{"formula": "N-covered Rh(111) at a coverage of 5.4 N atoms/nm², starting from the clean surface", "case": "reaction 1/2 N2(g) → N(surface), cell area 0.75 nm²", "xc": "rev-vdW-DF2//r²SCAN+rVV10", "remark": "r2SCAN+rVV10 missed its lab check; r2SCAN+rVV10's magnetism here may be an artefact", "average reaction energy from zero to this coverage [eV]": -0.35, "mean energy of reaction for raising the coverage from 4.0 per nm² to this value [eV]": -0.21}
{"formula": "the reaction SiBrI2* → SiI2* + Br* on Si-terminated ZrSi2(021) (axes c < a < b)", "xc": "harmonic transition-state theory on optB88-vdW//rev-vdW-DF2", "remark": "the same calculation in rev-vdW-DF2 missed its lab check on barriers", "log10(k1/s⁻¹), forward step, T = 200 °C": 8.1, "log10(k1/s⁻¹), forward step, T = 300 °C": 8.9, "log10(k1/s⁻¹), forward step, T = 400 °C": 9.5, "log10 of the backward rate constant in site⁻¹ s⁻¹ at 300 °C and unit coverages": 2.2}
{"formula": "amorphous Si₃N₄ functionalized with NH₂ (4.3/nm²) and NH (4.3/nm²)", "case": "etch step (*N)Si(OH)3 + H2O(g) + H2O(g) → *NH + H2O(g) + Si(OH)4(g) (H2O breaking the last Si-N back bond, with a second H2O as the proton's relay; once the site has reacted with 2 H2O), reacting Si initially has nearest neighbors O at 1.63, 1.64 and 1.64 Å and N at 1.71 Å and loses its bond to the one at 1.71 Å, 1.16 nm² cell", "xc": "rev-vdW-DF2//r²SCAN+rVV10", "remark": "r2SCAN+rVV10 missed its lab check on barriers; its edge-sharing tetrahedra may be unusually reactive; one patch of a glass that a learned potential made; one site of one small amorphous model; the surface is metastable, as it has a lower form", "energy barrier from the adsorbed reactants to the transition state [eV]": 1.64, "saddle-point energy relative to the separated-reactant asymptote [eV]": 0.47, "ΔE‡_rev (adsorbed products → TS) [eV]": 1.59, "overall energy barrier (largest increase from any state to a subsequent one, including desorption) [eV]": 1.72}
{"formula": "clean monoclinic HfO₂(1̄11) slab", "case": "Cl atom (in Cl3Si; bonded to Si, and to Hf of the surface; Cl-Si 2.22 Å, Cl-surface Hf 2.67 Å) of the adsorbed product of the step SiCl3* → SiCl2* + Cl* (earlier: Si2Cl6 dissociates at its bond to SiCl3; SiCl3 = trichlorosilyl), surface concentration Γ = 0.76 nm⁻²", "xc": "PBEsol ΔSCF on r²SCAN+rVV10 geometries", "remark": "not checked against measurements; the product may have lower forms", "EB(Cl 2p3/2) − EB(Cl 2p3/2, Cl bonded to Si in Si₂Cl₆ gas) [eV]": -1.76}
{"formula": "3C-CSi", "case": "vacancy-B pair (Vac_C–B_C), 3C polytype, charge 0, spin 1/2, about Cs symmetry, nucleus: C with 4 Si at 1.86 to 1.89 Å, 3.56 Å from the atom with the most spin, mean of 2 alike", "xc": "DFT-HSE06", "A(¹³C) principal value (smallest in magnitude) [MHz]": 13.0, "¹³C hyperfine principal value A2 (intermediate in magnitude) [MHz]": 13.0, "principal ¹³C hyperfine coupling constant of largest magnitude [MHz]": 22.4, "core contribution to A_iso(¹³C) [MHz]": -2.92}
{"formula": "hexagonal Si₂V", "sg": "P6₂22, hexagonal", "case": "He at an interstitial site, a further low-energy position, He adjacent to 2 V and 2 Si, 1.50 Å off the closest undisplaced Si site", "xc": "DFT-r2SCAN", "shortest He-V interatomic distance [Å]": 1.71, "shortest He-Si interatomic distance [Å]": 1.99}
{"formula": "diamond cubic Si", "case": "Se-Pt pair (Se_Si–Pt_Si), ground-state structure at each charge state q", "xc": "DD-r²SCAN", "minimum principal component of the elastic dipole tensor, charge state +2, Fermi level at the valence band maximum (positive for expansion) [eV]": -4.2, "middle of the three eigenvalues of the elastic dipole P, charge state q = +2, Fermi level pinned at the VBM, P > 0 for expansion [eV]": -4.2, "largest principal value of the elastic dipole tensor in charge state +2 with the Fermi level at the VBM (positive for lattice expansion) [eV]": 13.5}
{"formula": "hexagonal La2O3", "sg": "P-3m1", "case": "Cr on La's site, net spin 5 μB at charge -2 and 4 μB at charge -3", "xc": "DFT-r2SCAN", "remark": "one charge is never the lowest (negative U); the spin is unsure; it has rearranged away from the named sites; one vibration describes it poorly; from an extrapolated curve; such values missed their lab check", "Huang–Rhys factor S for relaxation in charge state -3 from the geometry of charge state -2": 48}
{"formula": "SiH₂I adsorbed on the Si-terminated NbSi₂(101̄2) surface precovered with 13.7 Si atoms/nm²", "case": "A = 1.53 nm²", "xc": "rev-vdW-DF2", "remark": "the layer has a lower arrangement that the search missed", "net atoms-in-molecules (AIM) charge of the adsorbate [e]": -0.05, "change in work function due to adsorption [eV]": -0.10, "highest unscaled harmonic adsorbate frequency ω_max [cm^-1]": 2153}
{"formula": "amorphous ternary oxide containing gallium and zinc in a mole ratio of 2 to 1", "case": "Zn atom (bonded to 4 O; to 3 O without the defect; 2.91 Å from the defect) at an O vacancy holding two H (charge 0; as two H on metals; the missing O was bonded to 2 Ga and 1 Zn; nearest metals Ga at 2.0 Å, Zn at 2.0 Å, Ga at 2.3 Å, Ga at 3.2 Å and Ga at 3.2 Å)", "xc": "HSE06 on r²SCAN geometries", "remark": "such values missed their lab check; a learned potential made the glass", "⁶⁷Zn quadrupolar coupling constant C_Q [MHz]": -9.3}
{"formula": "wurtzite OZn", "sg": "P6₃mc, hexagonal", "case": "Pd on the Zn site, charge +2, spin 1, about C3v symmetry, nucleus: Pd with 5 O at 1.99 to 2.01 Å, part of the defect and with the most spin", "xc": "r²SCAN on HSE06 geometries", "remark": "transition-metal guests' couplings missed their lab check; the orbital term is left out, and may be large", "¹⁰⁵Pd axial hyperfine constant b (with A∥ = a + 2b) [MHz]": 27.3}
{"formula": "the gas-phase ligand exchange GeH4 + AlI3 → GeH3I + AlHI2", "xc": "transition-state theory with Eckart tunneling on r²SCAN-D4//ωB97X-D3(BJ)", "remark": "not checked against measurements", "log10 of the high-pressure-limit rate constant (cm³ molecule⁻¹ s⁻¹) at 100 °C": -24.6, "log10 of the high-pressure-limit rate constant (cm³ molecule⁻¹ s⁻¹) at 200 °C": -22.2, "log10 of the high-pressure-limit rate constant (cm³ molecule⁻¹ s⁻¹) at 300 °C": -20.6, "log10 of the high-pressure-limit rate constant (cm³ molecule⁻¹ s⁻¹) at 400 °C": -19.4}
{"formula": "hydroxylated α-Al₂O₃(0001) with 15.3 bridging OH per nm²", "case": "reaction O-H* + BF3 → O-BF2* + HF (first ligand exchange), simulation cell of area 1.37 nm²", "xc": "r²SCAN+rVV10", "ZPVE correction to ΔE‡ referenced to the adsorbed reactants [eV]": -0.11, "zero-point correction to ETS − E(separated reactants) [eV]": -0.07, "zero-point energy correction to the adsorption energy before reaction [eV]": 0.04, "change in zero-point energy from isolated reactants to isolated products [eV]": -0.08}
{"formula": "hydroxylated (101) face of α-cristobalite SiO₂ with 4.9 OH nm⁻² present as single silanols", "case": "band of the Mo-Cl stretch of Cl bonded to Mo (mixed with the Mo-S stretch of SH bonded to Mo; one mode per cell) at the reacting site after the step O-MoOCl3* + H2S → O-MoOCl2(SH)* + HCl (earlier: MoOCl4 binds at O-H and loses Cl as HCl), simulation cell of 1.6 nm²", "xc": "DFT-PBEsol", "remark": "not checked against measurements; the product may have lower forms; less sure, as it couples to atoms that were held", "IIR per cell (E ⊥ surface) [km/mol]": 0.4}
{"formula": "the gas-phase protolysis Pt(CH3)2(cod) + (CH3)3CNH2 → Pt((CH3)3CNH)(CH3)(cod) + CH4", "case": "cod: 1,5-cyclooctadiene", "xc": "ωB97M-V//ωB97X-D3(BJ)", "Eckart tunneling correction factor for the highest transition state at 100 °C": 11, "Eckart tunneling correction factor for the highest transition state at 200 °C": 3.5, "Eckart tunneling correction factor for the highest transition state at 300 °C": 2.2, "Eckart tunneling correction factor for the highest transition state at 400 °C": 1.7}
{"formula": "post-reaction complex of the gas-phase protolysis Co(CH₂CHCH₂)(CO)₃ + (CH₃)₃CNH₂ → Co((CH₃)₃CNH)(CO)₃ + CH₃CHCH₂", "case": "spin-zero state", "xc": "r²SCAN-D4//ωB97X-D3(BJ) (ωB97X-V for some structures)", "remark": "not checked against measurements", "relative enthalpy at 298 K (vs. separated reactants) [kJ/mol]": 58.1}
{"formula": "an O vacancy with added F near the interface of amorphous Al2O3 on amorphous SiO2", "case": "5.2 Å into the amorphous Al2O3 from interface 1", "xc": "DFT-HSE06", "remark": "one site in one model", "net spin magnetic moment in charge state -1 [Bohr magnetons]": 0.00, "shortest bond length of the F atom, to Al, charge state -1 [Å]": 1.833, "Q(F) from IAO analysis, charge state -1 [e]": -0.49}
{"formula": "amorphous HfO2 on amorphous InGa3Zn2O8", "case": "In atom (bonded to 5 O at 2.04 to 2.34 Å; 2.9 Å from the defect's centre; 3.6 Å into the amorphous InGa3Zn2O8 from the interface) at C on O's site with added H (charge +7; 2.9 Å into the amorphous InGa3Zn2O8 from the interface) in a stack", "xc": "PBEsol ΔSCF on HSE06 geometries", "remark": "atoms' shifts narrowly missed their lab check; one small model of the interface; includes a wider rearrangement of the stack; an unsure alignment; atoms move off their sites", "In 3d BE shift vs. the same atom without the defect [eV]": 0.75, "initial-state part of the defect-induced In 3d BE shift (same atom, with vs. without the defect) [eV]": 0.71, "In 3d ΔBE, final-state part (with defect minus without, same atom) [eV]": 0.04}
{"formula": "c-BN", "case": "Cr at an interstitial site, with 1 × 10²⁰ cm⁻³ of charge-neutral defects", "xc": "PBEsol (partly with r²SCAN force constants) + T-matrix and Boltzmann transport", "remark": "the same calculation in r2SCAN missed its lab check; from a small supercell, whose images affect the defect strongly; rough, as a distortion around the defect is nearly unstable", "mean phonon-defect scattering rate τ⁻¹ at 3 THz from the force-constant perturbation VK alone [ns⁻¹]": 120, "mean phonon-defect scattering rate τ⁻¹ at 4 THz from the force-constant perturbation VK alone [ns⁻¹]": 680, "mean phonon-defect scattering rate τ⁻¹ at 6 THz from the force-constant perturbation VK alone [ns⁻¹]": 84, "mean phonon-defect scattering rate τ⁻¹ at 8 THz from the force-constant perturbation VK alone [ns⁻¹]": 130, "mean phonon-defect scattering rate τ⁻¹ at 12 THz from the force-constant perturbation VK alone [ns⁻¹]": 250, "mean phonon-defect scattering rate τ⁻¹ at 16 THz from the force-constant perturbation VK alone [ns⁻¹]": 220}
{"formula": "monoclinic Al₇N₈Sc", "sg": "Cm, monoclinic", "case": "Ir on the Sc site, alloy with an ordered atomic arrangement", "xc": "DFT-r2SCAN", "remark": "the spin is unsure", "Ir site-projected magnetic moment inside the PAW augmentation sphere, defect charge -2 [Bohr magnetons]": 1.14, "Ir site-projected magnetic moment inside the PAW augmentation sphere, defect charge -3 [Bohr magnetons]": 0.53}
{"formula": "reaction SiH3CH3* → SiH2CH3* + H* on Si-terminated IrSi(011) (axes b < a < c) precovered with 8.9 CH3 per nm²", "case": "A = 1.57 nm²", "xc": "RPBE//rev-vdW-DF2", "remark": "the layer has a lower arrangement that the search missed; counts from the reactant's rearranged layer; the top may be too high, as its layer is in a higher form than the reactant's", "reverse barrier height, Eb,rev, from products at infinite separation on the surface [eV]": 2.79, "ETS − E(gas-phase reactant) [eV]": 3.12}
{"formula": "carbon on the oxygen site with added hydrogen near the interface of a-Al₂O₃ on a-InGaZnO₄", "case": "3.5 Å into the a-InGaZnO₄ from interface 2", "xc": "DFT-r2SCAN", "remark": "one site in one model; includes a wider rearrangement of the stack; an unsure charge correction; the passivant doesn't stay bonded at the defect; not checked against measurements", "energy released on binding a free H atom, with the Fermi level at the valence-band maximum of amorphous InGaZnO₄ [eV]": 4.01, "binding energy Eb referenced to an isolated H atom, positive for a bound state, for the Fermi level at the middle of the amorphous InGaZnO₄ band gap [eV]": 3.25, "binding energy with respect to atomic H (positive = exothermic binding) at EF = EC of amorphous InGaZnO₄ [eV]": 2.51}
{"formula": "H-Ge(111) surface with each top Ge atom singly terminated", "case": "etch step (*Ge)GeH2Cl + H2O(g) → *GeH + GeH2Cl(OH)(g) (H2O breaking the last Ge-Ge back bond), in-plane cell area of 1.25 nm²", "xc": "transition-state theory on HSE06-D3(BJ)//r²SCAN+rVV10 with a CCSD(T) cluster correction", "remark": "r2SCAN+rVV10 missed its lab check on barriers", "common logarithm of the rate in s⁻¹ per empty site for crossing the barrier from the gas at 1 Torr and 25 °C": -26.3, "common logarithm of the rate in s⁻¹ per empty site for crossing the barrier from the gas at 1 Torr and 250 °C": -14.2, "common logarithm of the rate in s⁻¹ per empty site for crossing the barrier from the gas at 1 Torr and 600 °C": -7.7, "log10(k/s⁻¹) for barrier crossing from the adsorbed state at 25 °C": -19.9, "log10(k/s⁻¹) for barrier crossing from the adsorbed state at 250 °C": -6.9}
{"formula": "perovskite-type SrHfO₃ with 2 Er on the Hf sublattice and 1 vacancy on the O sublattice per 8 formula units", "case": "lowest in energy of the configurations tested, no applied stress, space group Pm", "xc": "r²SCAN+rVV10", "remark": "not checked against measurements; 4f levels left out", "oxygen character of the valence-band-edge states": 0.86, "erbium character of the valence-band-edge states": 0.09, "erbium character of the conduction-band-edge states": 0.52, "strontium character of the conduction-band-edge states": 0.23, "oxygen character of the conduction-band-edge states": 0.21}
{"formula": "polar o-ZrO₂ with 6.25% of the cations replaced by In and 1.56% of the O sites left vacant as compensation", "case": "lattice-matched to the polar phase's (001) plane under 0% biaxial strain, own minimum-energy orientation, cation disorder from a single Zr₃₀In₂O₆₃ SQS", "xc": "DFT (LDA)", "remark": "not checked against measurements", "min(apc, bpc, cpc) [Å]": 5.025, "pseudocubic lattice parameter bpc, with apc ≤ bpc ≤ cpc [Å]": 5.049, "largest of the three pseudocubic cell lengths [Å]": 5.212}
{"formula": "2H-AlN", "case": "vacancy-Hf pair (Vac_N–Hf_Al), charge 0, spin 1, about Cs symmetry, nucleus: Al with 4 N at 1.87 to 1.90 Å, 5.31 Å from the atom with the most spin, mean of 2 alike", "xc": "PBEsol on HSE06 geometries", "remark": "the isotropic part lacks core polarization", "isotropic component of the aluminum-27 hyperfine interaction [MHz]": 11.8, "axial part b of the aluminum-27 hyperfine interaction (A∥ = A_iso + 2b) [MHz]": 0.92}
{"formula": "tetragonal AlGaSb₂", "sg": "P4̄m2, tetragonal", "case": "Pb on the Ga site, chemically ordered alloy, elemental reservoirs (Δμi = 0 for all species)", "xc": "r²SCAN+rVV10 with HSE06 band edges", "remark": "not checked against measurements", "formation energy (EF = Eg/2) [eV]": 1.13, "favoured charge state with the Fermi energy at the middle of the band gap [e]": 1}
{"formula": "amorphous ternary oxide containing indium and gallium in a mole ratio of 1 to 5", "case": "O atom (neighbours Ga at 1.87 Å (which has 5 O), Ga at 1.88 Å (4 O), Ga at 1.96 Å (4 O); 2.87 Å from the defect) at an O vacancy (charge +2; the missing O was bonded to 2 In and 2 Ga; nearest metals Ga at 2.0 Å, In at 2.4 Å, In at 3.0 Å, Ga at 3.1 Å and In at 3.3 Å), broadened by 1 eV, energy scale aligned to the experimental peak of ZnO", "xc": "r²SCAN with half a core hole", "remark": "such values missed their lab check; a learned potential made the glass; includes a lasting rearrangement of the glass", "O K-edge absorption onset at a cross section of 0.25 Mb [eV]": 532.55, "O K-edge absorption centroid position in the 528–548 eV window [eV]": 539.28, "position of the 1st of 2 absorption peaks at the O K edge [eV]": 534.4, "energy of the 2nd of 2 peaks in the O K-edge XANES [eV]": 538.2}
{"formula": "short-circuited Rh/o-Hf₀.₅Zr₀.₅O₂/Rh heterostructure (polar Pca2_1 phase, all layers (111)-oriented)", "case": "10 cation planes thick, ordered alloy, fcc Rh strained to fit the film, abrupt single-domain model, polarization relative to cubic fluorite, at the interface P points away from", "xc": "r²SCAN+rVV10", "remark": "not checked against measurements", "interfacial Hf–Rh contact density (Hf in the film, Rh in the electrode) [per nm²]": 15.5, "minimum distance between Hf in the film and Rh in the electrode [Å]": 2.95, "average Hf(film)–Rh(electrode) contact distance [Å]": 3.39}
{"formula": "HfHCl₂* on Hf/N-terminated HfN(100)", "xc": "optB88-vdW//rev-vdW-DF2", "remark": "the same calculation in rev-vdW-DF2 missed its lab check", "formation energy w.r.t. Hf(s) + HCl(g) + H₂(g) [eV]": -5.26}
{"formula": "o-phase Hf₀.₅Zr₀.₅O₂(100) on an amorphous SiO₂ layer", "case": "Zr atom (bonded to 6 O at 2.03 to 2.49 Å and 1 N at 2.06 Å; bonded to the added N; 1.4 Å into the orthorhombic Hf0.5Zr0.5O2 from the interface) at an O vacancy with added N (charge -1; 0.3 Å into the orthorhombic Hf0.5Zr0.5O2 from the interface) in a stack", "xc": "PBEsol ΔSCF on HSE06 geometries", "remark": "atoms' shifts narrowly missed their lab check; one small model of the interface; the alloy is an ordered stand-in", "ΔEB(Zr 3d) relative to the mean defect-free o-Hf₀.₅Zr₀.₅O₂ line [eV]": -0.53, "Zr 3d initial-state shift relative to the mean line in orthorhombic-phase Hf₀.₅Zr₀.₅O₂ without the defect [eV]": -0.55, "final-state contribution to the Zr 3d core-level shift relative to the average line inside defect-free orthorhombic Hf₀.₅Zr₀.₅O₂ [eV]": 0.02}
{"formula": "amorphous InGaZnO₄ with 6.9 OH/nm²", "case": "band of the Ga-O stretch of OH bonded to Ga (mixed with the bend of OH bonded to two Zn; the lower in wavenumber of 2 such; 2 modes per cell) at the reacting site before the step O-H* + WF6 → O-WF5* + HF, simulation cell of 1.2 nm²", "xc": "r²SCAN+rVV10", "remark": "one small patch, and a learned potential made the glass", "mean length of the bonds involved in the stretch [Å]": 1.824, "Cartesian interatomic force constant along the bond [eV/Å²]": 16.5, "relative contribution of the named vibration to the band [%]": 49}